## ZnMnSiO5 [P-1], Re_Mn center (site 1 of 2), 1 out of 4
HISS results
remark: not the ground state; doubtful
calculated largest spacing between adjacent energy levels near the Fermi level: 1.597 eV

## YCuF6 [R-3]
LDA+U results
calculated largest spacing between adjacent energy levels near the Fermi level: 5.379 eV
calculated electronic gap between occupied and empty levels: 1.650 eV